At the HSE06-D3(BJ)//r2SCAN+rVV10 level, the etch step (*N)2(*NH)Si(NH2) + HF(g) → (*N)2SiF(NH2)···*NH2 (HF adding across the Si-N back bond (to *NH), with a neighbouring group of the surface as the proton's relay) on amorphous Si3N4 with 4.3 NH2 and 4.3 NH per nm² (at the Si that starts bonded to N at 1.71, N at 1.71, N at 1.81 and N at 1.85 Å, 1.16 nm² cell) (remark: r2SCAN+rVV10 missed its lab check on barriers; a higher saddle may lie on the way; its edge-sharing tetrahedra may be unusually reactive; one patch of a glass that a learned potential made; one site of one small amorphous model; the saddle covers only a later part of the step; the surface is metastable, as it has a lower form) shows a kinetic barrier from the starting point of the reaction pathway of 1.67 eV and an E(TS) − E(separated reactants) of 0.81 eV. According to transition-state theory on r2SCAN+rVV10, the reaction O-H* + Ru(EtCp)2 → O-Ru(EtCp)* + EtCpH (Ru(EtCp)2 = bis(ethylcyclopentadienyl)ruthenium) at a full inhibitor layer of butyltrihydroxysilane (bound by Si(nBu)(OH)3 → SiC4H11O3* + H*; 2.8 per nm²), less one molecule per cell, on SiOCH, modeled as methylated amorphous SiO$_2$ with 2.8 Si-CH$_3$ and 1.4 OH per nm² (1.45 nm² surface unit cell, gas-phase pressure of 10 Pa) (remark: not checked against measurements; one patch of a glass that a learned potential made; the slab may have a lower form; with estimated vibrations) has a log10 of the site-normalized net reaction rate in s⁻¹ at 150 °C, with competing channels neglected of -22.6, a log10 of the site-normalized net reaction rate in s⁻¹ at 250 °C, with competing channels neglected of -18.5 and a log10 of the site-normalized net reaction rate in s⁻¹ at 350 °C, with competing channels neglected of -15.7. At the PBE0-D3(BJ) level, the gas-phase reaction AlBr3(NH3) → AlBr3 + NH3 (remark: this method missed its lab check) shows a BDE_298 of 152.6 kJ mol⁻¹ and a reaction entropy at 298 K and 1 bar of 139 J/(mol K). At the PBE0-D3(BJ)//ωB97X-D3(BJ) level, the gas-phase dissociation Ir(O2CH)2 → Ir(O2CH) + O2CH (remark: not checked against measurements; a ground state's spin is unsure) shows a bond dissociation energy at 0 K of 4.93 eV.